Computed values

Calculations on EuPtSi [P213] with PBEsol yield an a-axis lattice constant of 6.352 Å.
With HSE06, we obtain for an As(Cu) center in chalcopyrite CuAlSe2 (with 25% arsenic) an a-axis lattice constant of 5.778 Å, a cell length c of 10.96 Å, an avg. dopant–NN distance (4 neighbors) of 2.646 Å and a volume change per atom of 3.933 %.
Calculations on SrBi2S4 [R-3m] with r²SCAN+D3(BJ) yield an a-axis lattice constant of 4.088 Å and a cell length c of 38.40 Å.
Calculations on NbRuCo [P63/mmc] with r2SCAN yield an a-axis lattice constant of 4.216 Å, a cell length c of 5.307 Å, a density of 10.28 g/cm^3, an average nearest-neighbor distance of 2.507 Å and a shortest interatomic contact of 2.434 Å.